* bcc Nb, [110], [001] shear strain component = +1.8%: SCAN (remark: doubtful: the k-mesh, or the interpolation on it, may be too coarse) energy relative to the unstrained structure 0.366 meV/atom, shear component of the stress tensor 0.255 GPa
* AgCuB2Se4 (I-4), +0.5% (001) biaxial strain: PET-MAD-S 1.6 (machine-learned potential) energy relative to the unstrained structure 0.305 meV/atom, average in-plane stress (tensile positive) 0.534 GPa
* SrSb4O6Br2 (I4/mmm), +0.75% (001) biaxial strain: r2SCAN+D3(BJ)-ATM energy relative to the unstrained structure 1.199 meV/atom, average in-plane stress (tensile positive) 1.424 GPa
* GeH3Cl (Cmc21), +1% (001) biaxial strain: rVV10 energy relative to the unstrained structure 0.153 meV/atom, average in-plane stress (tensile positive) 0.155 GPa